Computed values

## Ti$_{8}$InC$_{4}$ [I4/m]
DFT-PBEsol results
density of states within about 0.4 eV of the Fermi energy: 0.606 states/eV per atom

## Mg$_{5}$CoNi$_{2}$O$_{8}$ [P4/mmm]
DFT-PBEsol results
remark: not the ground state
density of states within about 0.4 eV of the Fermi energy: 0.403 states/eV per atom
spin polarisation near the Fermi level: -50.29 %
largest local magnetic moment (spin contribution): 1.977 μB

## Na$_{2}$CoSe$_{2}$ [Ibam], collinear up-up-down state
DFT (LDA) results
density of states within about 0.4 eV of the Fermi energy: 0.783 states/eV per atom
spin polarisation near the Fermi level: -1.45 %
largest local magnetic moment (spin contribution): 0.870 μB

## TaTiW$_{2}$Mo$_{2}$ [I4/mmm]
vdW-DF-cx results
density of states within about 0.4 eV of the Fermi energy: 0.794 states/eV per atom

## Mo$_{2}$Pt$_{2}$Se$_{5}$Te$_{3}$ [Pm], at the lattice parameters of Hf$_{2}$Pt$_{2}$Se$_{5}$Te$_{3}$
rev-vdW-DF2 results
density of states within about 0.4 eV of the Fermi energy: 0.680 states/eV per atom
spin polarisation near the Fermi level: 2.08 %
largest local magnetic moment (spin contribution): 0.707 μB

## Nb5Si3 [I4/mcm], -1.2% biaxial strain in the (110) plane
DFT-HSE06 results
density of states within about 0.4 eV of the Fermi energy: 0.326 states/eV per atom

## Hf3NbSe8 [P-6m2]
DFT (LDA) results
density of states within about 0.4 eV of the Fermi energy: 0.463 states/eV per atom

## Mn$_{13}$Co$_{2}$ [C2/m]
DFT-PBEsol results
remark: doubtful
density of states within about 0.4 eV of the Fermi energy: 1.303 states/eV per atom
spin polarisation near the Fermi level: 11.95 %
largest local magnetic moment (spin contribution): 1.398 μB

## Fe$_{2}$CoPt$_{8}$ [C2/m]
BEEF-vdW results
density of states within about 0.4 eV of the Fermi energy: 0.855 states/eV per atom
spin polarisation near the Fermi level: -20.60 %
largest local magnetic moment (spin contribution): 3.076 μB

## Ti$_{3}$Co$_{3}$RhAl [C222$_{1}$]
EV93 results
density of states within about 0.4 eV of the Fermi energy: 0.683 states/eV per atom
spin polarisation near the Fermi level: 46.65 %
largest local magnetic moment (spin contribution): 1.117 μB

## TiSn2Pt2Se10 [C2/m], at 3 GPa
rev-vdW-DF2 results
density of states within about 0.4 eV of the Fermi energy: 0.286 states/eV per atom

## Ga$_{5}$AlN$_{2}$As$_{4}$ [Cm]
DFT-r2SCAN results
density of states within about 0.4 eV of the Fermi energy: 0.025 states/eV per atom

## FePtPdNi [Pmm2]
DFT-PBEsol results
density of states within about 0.4 eV of the Fermi energy: 0.947 states/eV per atom
spin polarisation near the Fermi level: -56.46 %
largest local magnetic moment (spin contribution): 3.212 μB

## GeHf$_{6}$C$_{6}$Sn [R3m]
LAK results
density of states within about 0.4 eV of the Fermi energy: 0.175 states/eV per atom

## RbLiIrCl$_{6}$ [P-31c]
DFT-r2SCAN results
density of states within about 0.4 eV of the Fermi energy: 0.515 states/eV per atom
spin polarisation near the Fermi level: -61.43 %
largest local magnetic moment (spin contribution): 0.600 μB
E − E(P312 ordering): -0.399 meV/atom

## PuCo$_{3}$ [R-3m]
DFT-r2SCAN results
density of states within about 0.4 eV of the Fermi energy: 1.621 states/eV per atom
spin polarisation near the Fermi level: -10.03 %
largest local magnetic moment (spin contribution): 4.351 μB

## Zr$_{3}$TiS$_{2}$Se$_{6}$ [C2/m]
rev-vdW-DF2 results
density of states within about 0.4 eV of the Fermi energy: 0.203 states/eV per atom

## Zn$_{8}$S$_{3}$Se$_{4}$Te [P4/mmm]
DFT-r2SCAN results
remark: doubtful
density of states within about 0.4 eV of the Fermi energy: 0.195 states/eV per atom

## ZrSeTe [P21/m]
r2SCAN+D3(BJ) results
density of states within about 0.4 eV of the Fermi energy: 0.151 states/eV per atom

## TiCoSi [Pnma], -1.6% biaxial strain parallel to (001)
MGGAC results
density of states within about 0.4 eV of the Fermi energy: 0.700 states/eV per atom

## TaNbWMo [P4mm]
DFT (LDA) results
density of states within about 0.4 eV of the Fermi energy: 0.735 states/eV per atom

## Fe$_{2}$Ni$_{3}$Ge [P-3m1], at a pressure of 4.5 GPa
TM results
density of states within about 0.4 eV of the Fermi energy: 0.746 states/eV per atom
spin polarisation near the Fermi level: -35.61 %
largest local magnetic moment (spin contribution): 2.708 μB

## D024 TiPt3 [P63/mmc], +1.5% biaxial strain in the (10-10) plane
DFT (LDA) results
density of states within about 0.4 eV of the Fermi energy: 0.615 states/eV per atom

## La$_{2}$MnPt$_{3}$As$_{4}$ [P-4m2], antiferromagnetic order between adjacent (110) planes
DFT-HSE06 results
density of states within about 0.4 eV of the Fermi energy: 0.260 states/eV per atom
largest local magnetic moment (spin contribution): 4.222 μB

## FeCo$_{9}$Pd$_{2}$ [P3m1]
DFT (LDA) results
density of states within about 0.4 eV of the Fermi energy: 1.172 states/eV per atom
spin polarisation near the Fermi level: -32.73 %
largest local magnetic moment (spin contribution): 2.434 μB

## CuVO3 [Im-3], -0.8% biaxial strain in the (111) plane
DFT (LDA) results
density of states within about 0.4 eV of the Fermi energy: 0.535 states/eV per atom

## Ir$_{6}$Al$_{5}$Si [Cmmm], at the lattice parameters of Co$_{6}$Al$_{5}$Si
BLYP results
density of states within about 0.4 eV of the Fermi energy: 0.491 states/eV per atom

## Ni12AlBi3 [P4/mmm]
DFT-r2SCAN results
density of states within about 0.4 eV of the Fermi energy: 0.732 states/eV per atom
Voigt–Reuss–Hill shear modulus: 63.47 GPa
Young's modulus (Voigt–Reuss–Hill average): 169.0 GPa
stiffness matrix element C11: 246.6 GPa
stiffness matrix element C12: 120.9 GPa
stiffness matrix element C13: 136.6 GPa

## MgHf$_{4}$TiNi$_{6}$ [Imm2], -1% biaxial strain parallel to (001)
vdW-DF2 results
density of states within about 0.4 eV of the Fermi energy: 0.817 states/eV per atom

## NbSnTeS2Se [Cm]
optB88-vdW results
density of states within about 0.4 eV of the Fermi energy: 0.413 states/eV per atom

## Ta$_{2}$Ni$_{12}$Si$_{7}$ [P-3]
vdW-DF-cx results
density of states within about 0.4 eV of the Fermi energy: 0.580 states/eV per atom

## LuScCu2Si2 [P-6m2]
GAM results
density of states within about 0.4 eV of the Fermi energy: 0.393 states/eV per atom